Computed values

compound, system, method, remark, result
an isolated pair of neutral Cl atoms, "lowest electronic state found, head-on collision, by centre-of-mass energy", scalar-relativistic LDA, not checked against measurements, distance of closest approach (at 1 eV) 1.531 Å; distance of closest approach (at 3 eV) 1.474 Å; distance of closest approach (at 10 eV) 1.347 Å; distance of closest approach (at 30 eV) 1.173 Å; distance of closest approach (at 100 eV) 0.939 Å; distance of closest approach (at 300 eV) 0.679 Å
breakup of the free negative ion CHF2CF2⁻ into CHF2CF⁻ and F fragments, "parent molecule: 1,1,2,2-tetrafluoroethyl radical", ωB97M-V//ωB97X-D3(BJ), not checked against measurements, dissociation energy at 0 K 4.92 eV
Zr + Te system (two neutral atoms in free space), "lowest electronic state found, relative to the separated-atom limit", scalar-relativistic LDA, not checked against measurements, interaction energy (1.4 Å apart) 50.53 eV; interaction energy (1.5 Å apart) 33.51 eV; interaction energy (1.6 Å apart) 21.59 eV; interaction energy (1.8 Å apart) 6.235 eV; interaction energy (2 Å apart) -1.126 eV; interaction energy (2.2 Å apart) -4.269 eV
one Ru ad-atom on Ru(0001) covered by 1.0 ML of pseudomorphic Rh, -, r²SCAN+rVV10, this method missed its lab check on metal adatoms; the added element's arrangement is assumed, adsorption energy from the free atom (negative if bound) -4.559 eV